cubic Ba2CdSeO6 (Fm-3m, #225) was studied in r2SCAN, where its formation energy equals -1.95 eV/atom.
Within PBEsol, trigonal PdNi6Au2In3 (P3m1, #156) is found to have a formation energy of -0.01 eV/atom.
Within optB88-vdW, Hf2Pt3Ni3 (Pmmm) (remark: doubtful: it includes the strain energy of another functional's geometry) is found to have a formation energy of -0.83 eV/atom.
tetragonal La2Li3AlPb4 (P-4m2, #115) was studied in r2SCAN, where its formation energy equals -0.57 eV/atom.
MgInF5 (Immm) was studied in PBEsol, where its formation energy equals -2.85 eV/atom.
tetragonal TaPd (P4/nmm, #129) was studied in PBEsol, where its formation energy equals -0.37 eV/atom.
orthorhombic FeGaAl (Pmmm, #47) was studied in MACE-MPA-0 (machine-learned potential), where its formation energy equals -0.25 eV/atom.
rhombohedral Na2RuBr6 (R-3, #148) was studied in rev-vdW-DF2, where its formation energy equals -1.06 eV/atom.